Simulation summary

Crystal & Symmetry & System & Theory & Result \\
\hline
C$_{10}$H$_{4}$O$_{4}$Pb & P$\bar{1}$, triclinic & - & r²SCAN+rVV10 & formation energy -0.33 eV/atom \\
IrNi$_{4}$Ca & Cmmm, orthorhombic & Mössbauer signal from 193Ir nuclei & DFT (r2SCAN) & isomer shift against Ir metal (Ir) 1.64 mm/s \\
CuNi$_{2}$Sr$_{2}$ & Immm, orthorhombic & - & DFT (r2SCAN) & states at the Fermi level per eV per atom of its element (Sr 4d) 0.25; states at the Fermi level per eV per atom of its element (Ni 3d) 0.40; states at the Fermi level per eV per atom of its element (Cu 3d) 0.098 \\
Zn$_{4}$MgY & P6/mmm, hexagonal & - & DFT (r2SCAN) & interband ε2 (0.5 eV) 43; interband ε2 (0.75 eV) 50; interband ε2 (1 eV) 52; interband ε2 (1.25 eV) 27; interband ε2 (1.5 eV) 12; interband ε2 (2 eV) 10 \\
YTlFr$_{2}$F$_{6}$ & Fm$\bar{3}$m, cubic & - & DFT (r2SCAN) & energy above hull 0.0 meV/atom; density 6.21 g/cm³; formation energy with spin-orbit coupling -3.304 eV/atom \\
SrLaPt4 & F-43m & - & DFT (r2SCAN) & field gradient Vzz (Sr) 0.00 ×10²¹ V/m²; field gradient Vzz (La) 0.00 ×10²¹ V/m² \\
MnNiPt3 & Cmcm & - & DFT (r2SCAN) & volume 14.1 Å³/atom \\
RuCoS$_{4}$ & P2$_{1}$/c, monoclinic & - & DFT (r2SCAN) & field gradient Vzz (Co) -2.92 ×10²¹ V/m²; field gradient's asymmetry (Co) 0.47; quadrupole coupling size (Co) 29.7 MHz; highest NQR line (Co) 6.21 MHz; field gradient Vzz (Ru) -3.31 ×10²¹ V/m²; field gradient's asymmetry (Ru) 0.62 \\
Au$_{4}$MgY$_{3}$ & R$\bar{3}$m, rhombohedral & - & DFT (r2SCAN) & theoretical band gap 0.00 eV \\
CeKSiSe$_{4}$ & P2$_{1}$, monoclinic & - & r²SCAN+rVV10 & volume 28.5 Å³/atom \\
Ir$_{4}$Rh & I4/m, tetragonal & - & DFT (r2SCAN) & shear modulus 224 GPa; Young's modulus 556 GPa; Poisson ratio 0.24; density 20.5 g/cm³; hydrostatic bulk modulus 361 GPa; universal anisotropy index 0.18 \\
HgInAlSe4 & I-4 & - & hybrid DFT (HSE06) & theoretical least direct gap 1.86 eV; theoretical band gap with spin-orbit coupling 1.72 eV; theoretical least direct gap with spin-orbit coupling 1.72 eV \\
Ti2Ta5Nb5 & C2/m & - & DFT (r2SCAN) & theoretical band gap 0.00 eV \\
InTl$_{3}$O$_{3}$ & P2$_{1}$/m, monoclinic & - & r²SCAN+rVV10 & hole mass (along b) 0.47 m_e; hole mass (at 2° from a) 0.67 m_e; hole mass (at 2° from the normal to the ab plane) 1.4 m_e \\
Zn$_{5}$AuNi$_{6}$ & P2/m, monoclinic & - & DFT (r2SCAN) & permittivity at 633 nm (ε1) -7.4; permittivity at 633 nm (ε2) 15 \\
C$_{10}$H$_{9}$Cl$_{2}$HgN$_{3}$ & P$\bar{1}$, triclinic & - & r²SCAN+rVV10 & mean Bader charge (Hg) 0.94 e; mean Bader charge (C) 0.30 e; mean Bader charge (N) -1.32 e; mean Bader charge (H) 0.13 e; mean Bader charge (Cl) -0.60 e \\